DFT results

GGA-PBEsol gives TiNbGe (Ima2) a K0 of 167 GPa.